DFT results

Q: What does LDA give for Si1 Ta1 Ti1 (P4/nmm, #129)?
A: The mean atomic volume is 15.9 A^3/atom.

Task: estimate the PET-OMat-S (machine-learned potential) result for Ge1 Ni2 Zn2 (P3̄m1, #164).
Answer: G_VRH 53.56 GPa, VRH Young's modulus 140.1 GPa, second-order elastic constant C11 202.8 GPa, second-order elastic constant C12 103.2 GPa, second-order elastic constant C13 69.22 GPa and second-order elastic constant C33 207.7 GPa

Task: estimate the HSE06 result for MgZr2Ga (P4/mmm).
Answer: second-order elastic constant C33 120.8 GPa, second-order elastic constant C44 82.33 GPa, Voigt-Reuss-Hill Poisson ratio ν_VRH 0.293, longitudinal sound velocity vl (polycrystalline) 5.085 km s⁻¹, polycrystalline transverse sound velocity 2.751 km s⁻¹ and θD from elastic constants 337.0 K

Q: What does AM05 give for Al1 Ni4 Zn1 Zr2 (P3̄m1, #164)?
A: The mean atomic volume is 14.1 A^3/atom.